Within DFT (r2SCAN), BaAl2Si2 (I4/mmm) is found to have a small-sphere absorption in water over the 400–700 nm range of 13 μm²/μm³ and a small-sphere absorption in water over the 700–1350 nm range of 4.4 μm²/μm³.